Computed values

At the r²SCAN+rVV10 level, Rb2Li2PaS4 in C2/m shows a magnetic moment of 0.00 μB per atom.
According to r²SCAN, Pu(OH)2Br in P21/m has a magnetic moment of 0.00 μB per atom.
According to r²SCAN, Ca6Ga2Al in Immm has a magnetic moment of 0.04 μB per atom.
According to r²SCAN, Fe5Al2SiB2 in Pm has a magnetic moment of 0.04 μB per atom.
According to r²SCAN, SrCo2Ga2 in Fddd has a magnetic moment of 0.00 μB per atom.
At the r²SCAN level, La6Rh2N in P21/c shows a magnetic moment of 0.08 μB per atom.
According to r²SCAN, SrPuO3 in Pnma has a magnetic moment of 0.80 μB per atom.
At the r²SCAN+rVV10 level, FeGeAsO in P4/nmm shows a magnetic moment of 0.00 μB per atom.
According to r²SCAN+rVV10, Rb2TcBr5Cl in I4mm has a magnetic moment of 0.00 μB per atom.
According to r²SCAN, NaNpW2O8 in I-4 has a magnetic moment of 0.00 μB per atom.
According to r²SCAN, Na4CeNp3N8 in R-3m has a magnetic moment of 0.31 μB per atom.
According to r²SCAN, V2Cr2Mn in Cmcm has a magnetic moment of 0.00 μB per atom.
According to r²SCAN, Ca2ZrRuO6 in P21/c has a magnetic moment of 0.20 μB per atom.
At the r²SCAN+rVV10 level, K6MnS4 in P63mc shows a magnetic moment of 0.00 μB per atom.
According to r²SCAN, Na3Cr2H9 in P-3m1 has a magnetic moment of 0.00 μB per atom.
At the r²SCAN level, MnAg2Au8 in C2/m shows a magnetic moment of 0.41 μB per atom.
At the r²SCAN+U level, Na3Fe3(PO4)4 in C2/c shows a magnetic moment of 0.00 μB per atom.
According to r²SCAN, Y4Mg3Pd in P4/mmm has a magnetic moment of 0.00 μB per atom.
According to r²SCAN, Ba4Sc3O10 in I4/mmm has a magnetic moment of 0.18 μB per atom.
At the r²SCAN level, Sc6CoSe2 in P-62m shows a magnetic moment of 0.00 μB per atom.
At the r²SCAN level, CoIr2 in Cmcm shows a magnetic moment of 0.00 μB per atom.
According to r²SCAN+U, Sr7CaMnFe7O24 in R3m has a magnetic moment of 0.78 μB per atom.
According to r²SCAN+U, Cs4CaPu3O12 in R-3 has a magnetic moment of 0.30 μB per atom.
At the r²SCAN+U level, Mn2P3O10 in P21/m shows a magnetic moment of 0.60 μB per atom.